At the PET-OMAD-S (machine-learned potential) level, tetragonal Ru2BaAsP (space group I4mm) shows a lowest q = 0 optical phonon frequency ν_opt (minus sign if imaginary) of 82.92 1/cm. According to SevenNet-l3i5 (machine-learned potential), PdAu2Al4 (space group R-3m) has a lowest q = 0 optical phonon frequency ν_opt (minus sign if imaginary) of 53.55 1/cm. At the SevenNet-0 (machine-learned potential) level, Y3Ni2CuAl3 (space group P-62m) shows a lowest q = 0 optical phonon frequency ν_opt (minus sign if imaginary) of 87.94 1/cm. According to GFN1-xTB (tight binding), Si (space group C2/m) (+2.4% biaxial strain in the (010) plane) has a lowest q = 0 optical phonon frequency ν_opt (minus sign if imaginary) of 96.36 1/cm. According to MACE-MPA-0 (machine-learned potential), hexagonal IrCoTa (space group P63/mmc) has a lowest q = 0 optical phonon frequency ν_opt (minus sign if imaginary) of 100.3 1/cm. According to DFT (PBEsol), trigonal AlRuKH6 (space group P312) has a lowest q = 0 optical phonon frequency ν_opt (minus sign if imaginary) of 79.11 1/cm. According to PET-OMat-S+D3(BJ) (machine-learned potential), monoclinic Ga2Al2S5Se (space group C2) has a lowest q = 0 optical phonon frequency ν_opt (minus sign if imaginary) of 80.81 1/cm. According to PET-MAD-S 1.6+D3(BJ) (machine-learned potential), cubic Li4HF3 (space group Pm-3m) has a lowest q = 0 optical phonon frequency ν_opt (minus sign if imaginary) of 258.0 1/cm. According to MACE-MPA-0 (machine-learned potential), tetragonal GaNi7As2 (space group I4/mmm) has a lowest q = 0 optical phonon frequency ν_opt (minus sign if imaginary) of 99.27 1/cm. At the SevenNet-l3i5 (machine-learned potential) level, hexagonal ZnNi6Zr (space group P-6m2) shows a lowest q = 0 optical phonon frequency ν_opt (minus sign if imaginary) of 102.2 1/cm. According to PET-MAD-S 1.6 (machine-learned potential), monoclinic Hf3Si5Ge (space group C2) has a lowest q = 0 optical phonon frequency ν_opt (minus sign if imaginary) of 98.69 1/cm. At the PET-OMat-S (machine-learned potential) level, monoclinic Mn2Al7 (space group C2/m) shows a lowest q = 0 optical phonon frequency ν_opt (minus sign if imaginary) of 143.7 1/cm. At the DFT (PBEsol) level, tetragonal Pd6NiCr (space group P4/mmm) (remark: not the ground state; doubtful) shows a lowest q = 0 optical phonon frequency ν_opt (minus sign if imaginary) of 59.46 1/cm. According to PET-OMAD-S (machine-learned potential), rhombohedral GaY2Sc2Sb5 (space group R-3m) has a lowest q = 0 optical phonon frequency ν_opt (minus sign if imaginary) of 43.23 1/cm. According to DFT (PBEsol), orthorhombic CoIr2W (space group Ama2) has a lowest q = 0 optical phonon frequency ν_opt (minus sign if imaginary) of 99.88 1/cm. At the DFT (r2SCAN) level, GaSeF (space group P63mc) shows a lowest q = 0 optical phonon frequency ν_opt (minus sign if imaginary) of -47.23 1/cm.